OH-terminated anatase TiO$_{2}$(001) (4.7 terminal OH nm⁻²), surface Ti atom (bonded to 5 O, and to N of the adsorbate; 1.5 Å below the adsorbate-free surface's top heavy atom) beside the adsorbed product of the step O-H* + O-Ti(NMe2)3* → (O)2Ti(NMe2)2* + HNMe2 (earlier: Ti(NMe2)4 binds at O-H and loses NMe2 as HNMe2), surface coverage 0.78 nm⁻² by r2SCAN on r2SCAN+rVV10 geometries (remark: the real surface's full reconstruction is left out; the product may have lower forms) → Bader charge on Ti in the ground state 2.29 e
bare W(110), reaction Ru(tmm)(CO)3 → Ru(tmm)(CO)2* + CO* (Ru(tmm)(CO)3 = tricarbonyl(trimethylenemethane)ruthenium) at a full inhibitor layer of butanal (bound by butanal → C4H7O* + ½ H2; 4.0 per nm²), 1.48 nm² cell by r2SCAN+rVV10 (remark: the inhibitors move aside, over an unknown barrier) → QTAIM charge of the reacting W atom at the transition state 0.53 e, QTAIM charge of the reacting Ru atom at the transition state 0.86 e, QTAIM charge of the reacting C atom at the transition state 0.18 e